Calculated properties

We ran HSE on Lu3TaO4N2 (space group P1) and found that its calculated band gap is 4.37 eV.

We ran r²SCAN on LiAg2VO4 (space group Pc) and found that its calculated band gap is 1.95 eV.

Experimentally, MnO2 (β) has a band gap of 0.26 eV (thermal gap from intrinsic conduction, intrinsic conductivity vs temperature). We ran r²SCAN on MnO2 (space group P-31m) and found that its calculated band gap is 0.92 eV.

We ran r²SCAN on CaO6 (space group I-42d) and found that its calculated band gap is 1.69 eV.

When RbLuTe2 (space group P-3m1) is calculated with r2SCAN+rVV10, the calculated band gap is 1.69 eV.

We ran r²SCAN on tetragonal GdHfAl6 (space group I4mm, tetragonal) and found that its calculated band gap is 0.00 eV.

When TlLuTa2O8 (space group C2) is calculated with r²SCAN, the calculated band gap is 2.40 eV.

When rhombohedral Cu3NbSe3S (space group R3m, rhombohedral) is calculated with r²SCAN, the calculated band gap is 1.57 eV.

We ran r2SCAN+rVV10 on hexagonal BaHgPb (space group P63/mmc, hexagonal) and found that its calculated band gap is 0.00 eV.

We ran HSE on orthorhombic Ba5Hf4Zr2O17 (space group Cmmm, orthorhombic) and found that its calculated band gap is 4.59 eV.

We ran GGA-PBE on monoclinic K2SO4 (potassium sulphate) (space group C2/m, monoclinic) (spin-restricted) and found that its calculated band gap is 4.79 eV.

When YCoRu3B4 (space group P21/m) is calculated with r²SCAN, the calculated band gap is 0.00 eV.